DFT results

Calculations on rhombohedral Ir$_{3}$Al$_{4}$ in No. 166 with r2SCAN meta-GGA yield an atomic volume of 14.8 A^3/atom.